Relaxed structures from a DFT study of N on O's site near the interface of Al2O3 on Al0.25Ga0.75N(0001)

They can include metastable forms and reference structures, such as a clean host or a free molecule. Learned potentials proposed many of the starting structures, and made any amorphous part.

A periodic cell (Al71Ga56H4N76O78, charge +2, net moment 1 μB), relaxed in r2SCAN:
285
Lattice="11.4785 0 0 -0.4415 11.47 0 -0.3357 -0.4538 23.5157" pbc="T T T"
N 3.509 0.883 0.015
N 5.602 3.184 0.055
N 2.563 3.98 0.103
N 10.988 4.75 0.132
N 7.883 5.468 0.086
N 6.948 8.61 0.086
N 0.802 10.047 0.096
N 0.371 1.655 0.215
N 8.742 2.391 0.225
N 4.733 6.313 0.17
N 3.968 9.335 0.215
N 6.554 0.165 0.298
N 1.754 7.064 0.272
N 9.112 10.884 0.298
N 10.058 7.775 0.361
Ga 2.183 2.176 0.742
Ga 7.371 3.715 0.748
Ga 6.571 6.778 0.743
Al 5.204 1.459 0.754
Ga 10.502 2.978 0.799
Ga 4.345 4.485 0.768
Ga 1.252 5.232 0.82
Al 3.504 7.577 0.83
Al 5.694 9.829 0.831
Ga 2.571 10.601 0.762
Ga 10.948 11.313 0.814
Al 8.303 0.691 0.893
Ga 9.6 5.948 0.855
Ga 0.359 8.307 0.893
Ga 8.68 9.057 0.885
N 5.175 1.389 2.674
N 2.157 2.162 2.701
N 10.522 2.957 2.735
N 7.396 3.719 2.717
N 4.319 4.493 2.719
N 6.53 6.799 2.705
N 3.399 7.559 2.715
N 5.666 9.883 2.719
N 2.554 10.662 2.711
N 8.244 0.665 2.765
N 1.247 5.293 2.762
N 9.618 5.989 2.791
N 0.395 8.289 2.814
N 8.725 9.074 2.802
N 10.944 11.357 2.751
Al 6.505 0.17 3.34
Al 3.444 0.924 3.34
Ga 5.633 3.193 3.335
Ga 4.759 6.289 3.344
Ga 3.876 9.358 3.342
Ga 0.367 1.681 3.369
Ga 8.735 2.46 3.37
Ga 2.555 3.97 3.352
Ga 10.959 4.733 3.406
Ga 7.827 5.502 3.37
Al 1.691 7.034 3.384
Ga 10.064 7.792 3.393
Ga 6.952 8.573 3.401
Ga 0.808 10.104 3.399
Ga 9.161 10.871 3.4
N 6.509 0.171 5.237
N 3.396 0.892 5.25
N 0.305 1.717 5.321
N 8.771 2.472 5.324
N 5.632 3.214 5.286
N 2.536 3.974 5.3
N 7.797 5.546 5.318
N 4.787 6.315 5.303
N 1.658 7.03 5.278
N 10.022 7.835 5.339
N 6.978 8.559 5.35
N 3.832 9.383 5.29
N 0.818 10.121 5.341
N 9.161 10.831 5.348
N 10.918 4.703 5.357
Ga 8.271 0.674 5.924
Ga 5.167 1.425 5.898
Ga 2.091 2.189 5.944
Ga 7.403 3.735 5.922
Ga 4.309 4.51 5.893
Ga 9.591 6.025 5.928
Al 6.518 6.807 5.913
Ga 3.419 7.58 5.916
Ga 0.335 8.321 5.935
Al 8.72 9.08 5.934
Ga 5.622 9.862 5.914
Al 2.543 10.628 5.918
Ga 11.378 -0.089 5.958
Al 10.492 2.954 5.953
Ga 1.212 5.252 5.954
N 5.146 1.448 7.847
N 4.247 4.503 7.837
N 6.512 6.813 7.802
N 8.726 9.097 7.831
N 2.553 10.609 7.817
N -0.078 -0.049 7.917
N 8.261 0.707 7.882
N 2.043 2.233 7.924
N 10.473 2.91 7.866
N 7.418 3.711 7.879
N 1.223 5.229 7.928
N 9.591 6.021 7.872
N 3.406 7.624 7.873
N 0.322 8.317 7.887
N 5.564 9.872 7.864
Ga 5.607 3.239 8.429
Ga 4.739 6.307 8.412
Ga 6.938 8.619 8.449
Ga 6.48 0.19 8.495
Ga 3.384 0.923 8.492
Al 0.31 1.696 8.522
Al 8.72 2.449 8.458
Al 2.544 3.982 8.472
Ga 10.877 4.729 8.502
Ga 7.816 5.535 8.477
Ga 1.647 7.052 8.501
Ga 10.031 7.8 8.511
Al 3.834 9.38 8.467
Ga 0.793 10.097 8.515
Ga 9.169 10.886 8.485
N 8.731 2.468 10.348
N 4.736 6.294 10.336
N 5.572 3.279 10.371
N 2.604 4.004 10.392
N 7.774 5.559 10.441
N 6.904 8.7 10.394
N 3.821 9.416 10.37
N 9.183 10.889 10.432
N 6.426 0.2 10.46
N 3.354 0.897 10.468
N 0.276 1.704 10.477
N 10.823 4.716 10.482
N 1.637 7.029 10.488
N 10.022 7.779 10.47
N 0.831 10.059 10.482
Ga 7.37 3.729 10.902
Ga 1.174 5.207 10.907
Ga 3.438 7.598 10.943
Ga 5.109 1.52 11.017
Ga 2.071 2.232 11.004
Al 10.413 2.944 11.008
Al 4.344 4.571 10.954
Ga 6.461 6.88 10.983
Ga 8.708 9.123 11.002
Al 5.558 9.909 10.991
Ga -0.088 -0.161 11.115
Ga 8.244 0.679 11.055
Ga 0.303 8.282 11.128
Al 2.527 10.614 11.1
Ga 9.493 6.038 11.196
H 8.246 0.636 12.585
O 4.652 4.756 12.72
O 5.272 9.876 12.74
O 10.371 2.995 12.842
O 7.314 3.448 12.758
O 1.015 4.99 12.766
O 3.725 7.437 12.767
O 6.508 7.378 12.777
O 4.762 2.03 12.858
O 1.905 2.413 12.945
O 8.988 9 12.85
O -0.264 10.755 12.918
O 2.563 10.836 12.906
O 8.942 6.192 13.064
O 0.15 7.935 13.063
Al 0.526 3.426 13.569
Al 5.671 3.434 13.605
Al 8.057 7.715 13.609
Al 8.743 2.934 13.725
Al 5.15 8.252 13.654
Al 3.794 5.956 13.76
Al 0.725 6.413 13.793
Al 10.547 9.317 13.847
Al 4.129 10.73 13.838
Al 3.345 2.179 13.961
Al 1.552 -0.225 14.128
O 8.619 1.349 14.537
O 2.266 6.179 14.704
O 5.496 0.392 14.837
O 0.322 0.947 14.808
O 4.089 3.597 14.828
O 11.012 5.683 14.807
Al 9.232 5.784 14.836
O 4.921 6.686 14.855
O 6.881 8.492 14.946
O 4.145 9.27 14.853
O 3.049 0.761 15.014
Al 10.081 0.484 15.118
O 6.626 2.946 15.102
O 9.003 4.016 15.062
O 0.721 9.78 15.116
O 9.469 10.22 15.07
O 9.293 7.674 15.16
O 0.715 3.458 15.315
Al 7.009 1.109 15.395
O 7.445 5.854 15.641
Al 6.226 7.072 15.909
Al 8.031 9.544 15.885
Al 7.488 4.108 16.222
O 7.324 11.086 16.329
Al 4.487 0.785 16.375
Al 0.464 1.955 16.351
Al -0.192 4.77 16.355
Al 2.253 6.332 16.481
Al 4.35 3.917 16.562
Al 3.978 9.005 16.551
O 10.252 1.265 16.657
Al 0.965 9.182 16.725
O 2.43 8.106 16.764
O 9.655 5.721 16.941
Al 9.547 7.494 16.964
O 6.153 1.335 17.052
O 3.866 2.341 17.183
O 5.933 4.455 17.246
O 0.742 5.974 17.177
O 5.255 7.879 17.198
O 3.302 5.173 17.301
O 10.87 8.663 17.305
O 3.953 10.637 17.273
O 1.432 1.129 17.542
O -0.217 3.35 17.526
O 8.166 8.645 17.46
O 8.509 3.612 17.677
Al 7.236 0.309 17.878
Al 9.675 2.307 17.913
O 1.44 9.862 18.369
Al 9.102 5.13 18.596
Al 2 0.1 18.721
O 8.536 1.087 18.7
Al 3.658 2.376 18.946
O 6.131 10.525 18.918
O 9.752 7.109 18.988
Al 5.069 7.574 18.955
Al 10.311 8.839 18.982
Al 5.98 4.609 19.054
O 3.673 0.598 19.233
O 2.226 3.513 19.181
Al 2.956 5.234 19.234
O 3.768 8.785 19.226
Al 4.324 10.571 19.19
Al 0.373 3.299 19.294
O 4.681 5.906 19.328
Al 7.479 9.34 19.262
O 9.209 10.167 19.32
O 10.773 1.858 19.391
O 10.693 4.76 19.481
O 1.785 6.602 19.458
Al 1.971 8.434 19.529
O 5.041 3.219 19.6
O 7.603 5.081 19.604
Al 9.812 0.448 19.73
Al -0.083 6.461 19.702
O 6.6 7.883 19.666
O 0.174 8.367 19.995
N 1.649 0.168 20.607
O 0.067 11.005 20.96
O 4.069 10.62 21.132
O 0.603 3.471 21.177
O 3.087 5.012 21.155
O 7.402 9.584 21.171
O 6.75 1.943 21.291
O 2.06 8.874 21.306
O 9.301 0.532 21.398
O 3.526 2.227 21.35
Al 5.337 2.893 21.526
O 8.983 3.707 21.482
O 5.843 4.71 21.475
O 10.871 6.203 21.464
O 4.835 7.61 21.486
Al 3.311 0.451 21.635
Al 7.634 5.008 21.57
O 8.034 6.781 21.592
Al 6.686 8.006 21.606
Al 2.29 3.537 21.748
Al 10.647 4.385 21.748
O 9.996 9.023 21.681
Al 0.336 9.343 21.723
Al 4.497 5.844 21.821
Al 8.343 2.02 21.88
Al 3.721 8.997 21.879
Al 8.752 10.309 21.993
Al 9.632 7.321 22.06
H 0.002 1.183 22.711
H 6.254 -0.266 22.788
H 1.355 6.599 22.769

A periodic cell (Al71Ga56H4N76O78, charge +2, net moment 1 μB), relaxed in r2SCAN:
285
Lattice="11.4785 0 0 -0.4415 11.47 0 -0.3357 -0.4538 23.5157" pbc="T T T"
N 5.591 3.186 0.042
N 2.558 3.987 0.103
N 10.979 4.752 0.133
N 7.876 5.467 0.086
N 6.933 8.607 0.094
N 0.779 10.063 0.07
N 0.356 1.66 0.206
N 8.73 2.39 0.211
N 4.726 6.315 0.173
N 3.95 9.338 0.205
N 6.537 0.164 0.289
N 1.742 7.07 0.266
N 9.093 10.883 0.309
N 10.044 7.777 0.367
Al 5.184 1.458 0.727
Ga 2.17 2.18 0.724
Ga 7.364 3.712 0.738
Ga 6.564 6.775 0.748
Ga 2.551 10.608 0.737
Ga 10.485 2.982 0.796
Ga 4.338 4.487 0.768
Ga 1.241 5.238 0.818
Al 3.492 7.58 0.827
Al 5.678 9.829 0.827
Ga 10.928 11.319 0.811
Al 8.285 0.696 0.891
Ga 9.591 5.948 0.858
Ga 0.346 8.318 0.881
Ga 8.666 9.057 0.891
N 5.158 1.389 2.654
N 2.146 2.164 2.686
N 10.51 2.959 2.732
N 7.386 3.72 2.71
N 4.311 4.495 2.716
N 6.521 6.8 2.707
N 3.389 7.561 2.711
N 5.653 9.885 2.714
N 2.541 10.668 2.691
N 10.932 11.361 2.746
N 8.23 0.67 2.762
N 1.238 5.296 2.76
N 9.608 5.991 2.793
N 0.386 8.295 2.805
N 8.713 9.076 2.806
Al 6.49 0.173 3.332
Al 3.432 0.926 3.329
Ga 5.623 3.192 3.327
Ga 2.546 3.971 3.345
Ga 4.749 6.291 3.343
Ga 3.862 9.363 3.334
Ga 0.358 1.685 3.362
Ga 8.723 2.462 3.368
Ga 10.95 4.735 3.405
Ga 7.817 5.502 3.37
Al 1.681 7.039 3.379
Ga 10.055 7.795 3.391
Ga 6.94 8.575 3.401
Ga 0.798 10.11 3.392
Ga 9.148 10.875 3.397
N 6.499 0.175 5.23
N 3.388 0.894 5.241
N 0.297 1.72 5.315
N 8.762 2.475 5.321
N 5.623 3.214 5.279
N 2.528 3.975 5.294
N 7.788 5.547 5.318
N 4.778 6.317 5.301
N 1.65 7.033 5.273
N 10.014 7.837 5.337
N 6.968 8.561 5.349
N 3.822 9.386 5.284
N 0.809 10.125 5.335
N 9.152 10.834 5.345
N 10.911 4.705 5.356
Ga 8.262 0.677 5.921
Ga 5.158 1.428 5.895
Ga 2.084 2.19 5.94
Ga 7.394 3.736 5.92
Ga 4.302 4.511 5.89
Ga 9.583 6.027 5.926
Al 6.509 6.809 5.913
Ga 3.411 7.583 5.913
Ga 0.327 8.324 5.932
Al 8.711 9.083 5.932
Ga 5.613 9.866 5.91
Al 2.534 10.631 5.914
Ga 11.37 -0.086 5.955
Al 10.484 2.956 5.951
Ga 1.206 5.254 5.951
N 5.14 1.45 7.845
N 4.243 4.504 7.835
N 6.505 6.816 7.802
N 8.719 9.1 7.83
N 2.546 10.611 7.813
N -0.084 -0.047 7.913
N 8.256 0.71 7.879
N 2.038 2.234 7.921
N 10.468 2.911 7.863
N 7.411 3.712 7.877
N 1.22 5.23 7.926
N 9.584 6.022 7.87
N 3.402 7.627 7.871
N 0.316 8.319 7.883
N 5.558 9.876 7.859
Ga 5.601 3.24 8.431
Ga 4.733 6.308 8.414
Ga 6.93 8.623 8.449
Ga 6.475 0.192 8.493
Ga 3.378 0.924 8.492
Al 0.305 1.697 8.521
Al 8.715 2.452 8.457
Al 2.541 3.982 8.471
Ga 10.873 4.731 8.499
Ga 7.808 5.537 8.477
Ga 1.643 7.055 8.498
Ga 10.025 7.803 8.507
Al 3.83 9.383 8.465
Ga 0.787 10.1 8.514
Ga 9.164 10.889 8.484
N 8.729 2.473 10.348
N 4.732 6.294 10.341
N 5.569 3.28 10.375
N 2.604 4.003 10.391
N 7.767 5.56 10.44
N 6.897 8.705 10.395
N 3.819 9.42 10.368
N 9.179 10.893 10.432
N 6.425 0.203 10.457
N 3.353 0.898 10.467
N 0.274 1.703 10.477
N 10.821 4.718 10.478
N 1.636 7.032 10.485
N 10.018 7.781 10.465
N 0.826 10.06 10.481
Ga 7.367 3.731 10.909
Ga 1.175 5.208 10.9
Ga 3.437 7.603 10.941
Ga 5.108 1.518 11.018
Ga 2.07 2.231 11.006
Al 10.413 2.945 11.008
Al 4.341 4.57 10.962
Ga 6.457 6.886 10.987
Ga 8.704 9.126 10.999
Al 5.552 9.918 11
Ga -0.091 -0.162 11.12
Ga 8.242 0.684 11.056
Ga 0.299 8.282 11.124
Al 2.524 10.614 11.1
Ga 9.49 6.039 11.188
H 8.244 0.653 12.586
O 4.651 4.748 12.734
O 5.259 9.907 12.749
O 10.378 2.992 12.842
O 7.315 3.436 12.763
O 1.029 4.988 12.757
O 6.504 7.396 12.78
O 3.734 7.457 12.765
O 8.987 9.001 12.846
O 4.77 2.008 12.867
O 1.911 2.408 12.949
O -0.27 10.749 12.924
O 2.554 10.832 12.903
O 8.933 6.186 13.048
O 0.151 7.928 13.056
Al 0.533 3.433 13.568
Al 5.678 3.415 13.621
Al 8.06 7.717 13.607
Al 8.75 2.918 13.727
Al 5.151 8.283 13.66
Al 3.811 5.978 13.754
Al 0.734 6.409 13.785
Al 10.541 9.302 13.849
Al 4.117 10.771 13.863
Al 3.349 2.164 13.966
Al 1.554 -0.247 14.125
O 8.644 1.337 14.549
O 2.28 6.183 14.692
O 0.349 0.927 14.835
O 4.108 3.562 14.844
O 11.02 5.657 14.782
Al 9.241 5.769 14.812
O 5.539 0.389 14.873
O 4.927 6.708 14.86
O 6.895 8.505 14.948
O 4.147 9.295 14.867
O 3.097 0.722 15.003
Al 10.103 0.475 15.142
O 6.646 2.935 15.116
O 9.008 4.009 15.056
O 9.319 7.657 15.127
O 0.726 9.759 15.115
O 9.478 10.211 15.081
O 0.734 3.449 15.311
Al 7.047 1.108 15.432
O 7.453 5.856 15.64
Al 6.241 7.084 15.911
Al 8.035 9.554 15.901
Al 7.509 4.105 16.23
Al -0.179 4.767 16.347
Al 4.537 0.788 16.397
Al 0.475 1.962 16.366
O 7.363 11.099 16.372
Al 2.273 6.334 16.468
Al 4.364 3.905 16.572
Al 3.986 9.018 16.562
O 10.271 1.271 16.675
Al 0.966 9.164 16.725
O 2.443 8.108 16.773
O 9.668 5.706 16.926
Al 9.551 7.478 16.926
O 6.2 1.339 17.098
O 0.756 5.983 17.148
O 3.888 2.323 17.208
O 5.947 4.449 17.248
O 5.266 7.894 17.201
O 3.315 5.17 17.295
O 10.874 8.638 17.3
O 3.954 10.652 17.303
O 8.182 8.612 17.439
O -0.192 3.36 17.525
O 1.445 1.138 17.567
O 8.528 3.596 17.69
Al 7.305 0.332 17.934
Al 9.699 2.291 17.962
O 1.439 9.864 18.373
Al 9.114 5.136 18.595
Al 2.009 0.091 18.722
O 8.642 1.032 18.769
O 6.138 10.543 18.935
Al 3.656 2.385 18.969
O 9.742 7.072 18.986
Al 5.076 7.579 18.954
Al 10.269 8.799 18.962
Al 5.989 4.612 19.052
O 2.238 3.533 19.177
Al 2.963 5.248 19.23
O 3.767 8.784 19.229
Al 4.338 10.567 19.195
O 3.649 0.596 19.298
Al 0.393 3.332 19.292
O 4.689 5.911 19.321
Al 7.469 9.365 19.311
O 9.182 10.119 19.338
O 10.811 1.911 19.418
O 10.704 4.769 19.482
O 1.779 6.607 19.459
Al 1.96 8.437 19.523
O 5.049 3.222 19.605
O 7.609 5.083 19.604
Al -0.091 6.463 19.717
O 6.599 7.896 19.678
Al 10.019 0.395 19.792
O 0.149 8.363 19.982
O 1.604 0.283 20.553
N -0.027 11.054 20.74
O 4.067 10.617 21.127
O 0.614 3.506 21.183
O 3.092 5.026 21.153
O 7.358 9.601 21.206
O 6.746 1.936 21.285
O 3.511 2.241 21.328
O 2.037 8.925 21.284
O 9.329 0.523 21.416
Al 5.343 2.901 21.523
O 8.981 3.706 21.479
O 5.843 4.716 21.476
O 10.859 6.207 21.473
O 4.821 7.613 21.488
Al 3.319 0.464 21.564
Al 7.634 5.009 21.567
O 8.019 6.784 21.598
Al 6.67 8.008 21.621
Al 10.642 4.388 21.749
O 9.962 9.02 21.688
Al 0.294 9.373 21.686
Al 2.29 3.559 21.752
Al 4.498 5.849 21.827
Al 8.35 2.007 21.855
Al 3.7 8.999 21.872
Al 8.726 10.311 22.006
Al 9.617 7.321 22.068
H -0.028 1.203 22.702
H 6.249 -0.274 22.779
H 1.34 6.603 22.763
N 3.147 0.43 23.469

A periodic cell (Al71Ga56H4N76O78, charge +2, net moment 1 μB), relaxed in r2SCAN:
285
Lattice="11.4785 0 0 -0.4415 11.47 0 -0.3357 -0.4538 23.5157" pbc="T T T"
N 0.825 10.097 0.026
N 3.587 0.926 0.077
N 5.638 3.206 0.071
N 2.578 3.998 0.107
N 10.999 4.777 0.143
N 7.897 5.495 0.081
N 6.959 8.63 0.083
N 0.392 1.691 0.241
N 8.766 2.41 0.23
N 4.745 6.326 0.171
N 3.978 9.349 0.212
N 6.583 0.184 0.31
N 1.767 7.087 0.265
N 10.075 7.812 0.342
N 9.133 10.903 0.292
Ga 6.582 6.797 0.742
Ga 2.591 10.637 0.748
Al 5.252 1.488 0.794
Ga 2.215 2.192 0.759
Ga 10.523 3.003 0.812
Ga 7.398 3.742 0.755
Ga 4.362 4.498 0.772
Ga 1.268 5.256 0.82
Ga 9.615 5.983 0.849
Al 3.515 7.593 0.831
Al 5.705 9.85 0.829
Ga 10.975 11.34 0.8
Al 8.329 0.709 0.899
Ga 0.381 8.353 0.858
Ga 8.693 9.08 0.881
N 5.205 1.409 2.703
N 2.176 2.18 2.716
N 10.537 2.976 2.745
N 7.417 3.739 2.723
N 4.335 4.507 2.723
N 6.542 6.816 2.704
N 3.414 7.574 2.714
N 5.679 9.9 2.718
N 2.568 10.68 2.703
N 10.962 11.373 2.741
N 8.264 0.681 2.769
N 1.262 5.311 2.762
N 9.633 6.013 2.786
N 0.412 8.314 2.788
N 8.738 9.091 2.797
Al 3.464 0.939 3.343
Ga 5.653 3.215 3.347
Ga 4.772 6.304 3.345
Ga 3.888 9.375 3.338
Al 6.526 0.183 3.35
Ga 0.384 1.696 3.368
Ga 8.751 2.477 3.376
Ga 2.57 3.989 3.357
Ga 10.972 4.753 3.406
Ga 7.843 5.523 3.371
Al 1.702 7.055 3.376
Ga 10.083 7.814 3.384
Ga 6.965 8.589 3.399
Ga 0.825 10.122 3.393
Ga 9.181 10.886 3.397
N 6.523 0.179 5.244
N 3.408 0.901 5.254
N 0.315 1.726 5.322
N 8.78 2.483 5.328
N 5.643 3.227 5.295
N 2.545 3.986 5.304
N 7.807 5.558 5.319
N 4.796 6.326 5.304
N 1.666 7.044 5.272
N 10.034 7.848 5.332
N 6.988 8.568 5.348
N 3.842 9.393 5.289
N 0.828 10.132 5.337
N 9.173 10.84 5.346
N 10.927 4.715 5.357
Ga 8.284 0.683 5.926
Ga 5.178 1.435 5.9
Ga 2.101 2.198 5.943
Ga 7.414 3.747 5.925
Ga 4.318 4.522 5.897
Ga 9.601 6.038 5.925
Al 6.526 6.818 5.914
Ga 3.427 7.59 5.914
Ga 0.344 8.333 5.933
Al 8.73 9.09 5.931
Ga 5.632 9.87 5.915
Al 2.553 10.637 5.917
Ga 11.389 -0.079 5.958
Al 10.502 2.964 5.953
Ga 1.221 5.265 5.953
N 5.15 1.452 7.85
N 4.251 4.508 7.841
N 6.514 6.818 7.804
N 8.73 9.101 7.829
N 2.557 10.611 7.817
N -0.072 -0.046 7.916
N 8.268 0.711 7.883
N 2.047 2.236 7.924
N 10.478 2.914 7.865
N 7.422 3.715 7.881
N 1.228 5.233 7.928
N 9.594 6.026 7.869
N 3.411 7.628 7.873
N 0.327 8.321 7.885
N 5.569 9.876 7.864
Ga 5.61 3.243 8.431
Ga 4.742 6.309 8.417
Ga 6.942 8.623 8.449
Ga 6.485 0.193 8.494
Ga 3.386 0.926 8.491
Al 0.313 1.699 8.522
Al 8.724 2.454 8.458
Al 2.548 3.983 8.472
Ga 10.88 4.733 8.499
Ga 7.819 5.539 8.477
Ga 1.651 7.055 8.5
Ga 10.035 7.804 8.508
Al 3.839 9.383 8.466
Ga 0.797 10.1 8.515
Ga 9.175 10.889 8.484
N 8.729 2.469 10.348
N 4.734 6.289 10.346
N 5.567 3.277 10.374
N 2.603 3.997 10.392
N 7.771 5.556 10.439
N 6.903 8.698 10.395
N 3.822 9.416 10.369
N 9.182 10.887 10.43
N 6.427 0.198 10.459
N 3.351 0.893 10.466
N 0.273 1.701 10.477
N 10.82 4.712 10.477
N 1.638 7.025 10.488
N 10.021 7.776 10.466
N 0.829 10.054 10.483
Ga 7.366 3.727 10.904
Ga 1.173 5.2 10.899
Ga 3.438 7.6 10.94
Ga 5.106 1.514 11.012
Ga 2.068 2.226 11.008
Al 10.409 2.94 11.011
Al 4.337 4.564 10.962
Ga 6.462 6.879 10.983
Ga 8.709 9.12 11
Al 5.559 9.909 10.993
Ga -0.09 -0.166 11.116
Ga 8.245 0.679 11.051
Ga 0.301 8.275 11.126
Al 2.525 10.61 11.097
Ga 9.492 6.033 11.189
H 8.252 0.636 12.58
O 4.623 4.733 12.742
O 5.271 9.878 12.744
O 10.357 2.977 12.846
O 7.292 3.43 12.755
O 1.01 4.963 12.752
O 6.503 7.372 12.779
O 3.727 7.455 12.766
O 8.984 8.988 12.847
O 4.744 2.005 12.852
O -0.277 10.74 12.919
O 2.554 10.823 12.907
O 1.888 2.385 12.951
O 8.928 6.172 13.052
O 0.14 7.906 13.053
Al 0.514 3.413 13.574
Al 5.649 3.404 13.614
Al 8.058 7.702 13.604
Al 8.721 2.91 13.724
Al 3.792 5.974 13.744
Al 5.157 8.258 13.663
Al 0.716 6.383 13.778
Al 4.119 10.721 13.837
Al 10.539 9.295 13.851
Al 3.328 2.134 13.962
Al 1.534 -0.259 14.13
O 8.598 1.321 14.535
O 2.265 6.137 14.678
O 5.467 0.391 14.84
O 0.312 0.898 14.842
O 11.003 5.63 14.775
Al 9.226 5.755 14.819
O 4.094 3.503 14.865
O 4.91 6.688 14.855
O 6.876 8.483 14.946
O 4.156 9.278 14.872
O 3.018 0.722 15.028
Al 10.063 0.467 15.123
O 6.631 2.928 15.092
O 8.983 3.996 15.058
O 9.29 7.643 15.132
O 0.695 9.718 15.085
O 9.443 10.204 15.076
O 0.707 3.416 15.321
Al 6.984 1.102 15.394
O 7.433 5.844 15.655
Al 6.216 7.063 15.908
Al 7.999 9.551 15.889
Al 7.468 4.097 16.218
Al -0.195 4.749 16.343
O 7.276 11.079 16.341
Al 4.447 0.764 16.379
Al 0.446 1.919 16.377
Al 2.274 6.282 16.455
Al 4.327 3.831 16.6
Al 3.979 9.003 16.571
O 10.211 1.266 16.657
O 2.459 8.05 16.715
Al 0.962 9.082 16.677
O 9.658 5.709 16.922
Al 9.524 7.476 16.928
O 6.109 1.345 17.042
O 0.741 5.975 17.123
O 3.801 2.265 17.249
O 5.912 4.404 17.244
O 5.264 7.876 17.204
O 3.284 5.108 17.306
O 10.848 8.63 17.271
O 3.938 10.644 17.315
O -0.225 3.34 17.529
O 8.162 8.644 17.454
O 1.337 1.064 17.617
O 8.49 3.628 17.675
Al 7.173 0.313 17.88
Al 9.647 2.326 17.902
O 1.472 9.756 18.283
Al 9.089 5.149 18.59
O 8.475 1.108 18.68
Al 1.813 -0.045 18.773
Al 10.273 8.814 18.941
O 6.087 10.539 18.945
Al 3.588 2.312 19.016
Al 5.968 4.571 19.05
O 9.719 7.088 18.977
Al 5.076 7.556 18.959
O 2.197 3.488 19.217
Al 2.955 5.202 19.234
O 3.765 8.758 19.218
Al 4.255 10.553 19.215
Al 0.341 3.301 19.307
O 4.68 5.886 19.312
Al 7.456 9.361 19.269
O 9.212 10.184 19.292
O 3.441 0.522 19.386
O 10.714 1.878 19.401
O 1.768 6.558 19.427
O 10.68 4.765 19.466
Al 1.97 8.375 19.491
O 5.019 3.178 19.588
O 7.587 5.08 19.6
Al 9.74 0.47 19.691
Al -0.098 6.452 19.693
O 6.6 7.894 19.67
O 0.159 8.344 19.937
N 0.574 11.017 20.515
O 0.591 3.49 21.189
O 3.089 5.019 21.153
O 7.415 9.599 21.167
O 4.051 10.609 21.159
O 6.773 1.95 21.296
O 2.071 8.787 21.272
O 1.584 0.371 21.431
O 9.331 0.54 21.387
O 3.574 2.266 21.378
Al 5.361 2.905 21.542
O 8.989 3.728 21.487
O 5.847 4.711 21.467
O 10.87 6.215 21.455
O 4.846 7.606 21.482
Al 7.641 5.029 21.561
O 8.049 6.803 21.583
Al 6.693 8.019 21.608
O 10.024 9.068 21.64
Al 0.37 9.388 21.616
Al 3.378 0.505 21.697
Al 2.287 3.546 21.75
Al 10.648 4.406 21.768
Al 4.5 5.844 21.823
Al 8.367 2.039 21.888
Al 3.712 8.975 21.879
Al 9.65 7.357 22.042
Al 8.765 10.324 21.991
H 0.068 1.232 22.737
H 6.275 -0.237 22.8
H 1.379 6.621 22.761
